Simulation summary

La2YMgCo (P4/mmm, no. 123)
functional: DFT (r2SCAN)
mean interband ε2 from 800 to 2500 nm: 41

Mg3RhCu2 (P-3m1, no. 164)
functional: DFT (r2SCAN)
colour CIELAB (L*): 84
colour CIELAB (a*): -5
colour CIELAB (b*): 0.00
colour CIELAB (C*): 5

Rb2Ra2O3 (C2/m)
functional: r²SCAN+rVV10
mean Bader charge (Rb): 0.76 e
mean Bader charge (Ra): 1.46 e
mean Bader charge (O): -1.48 e

GaSbS3 (Pnma, no. 62)
functional: r²SCAN+rVV10
hole density of states mass: 5.3 m_e
effective density of valence states at 300 K: 3.1e+20 per cm³
distance to the next valence band: 0.00 eV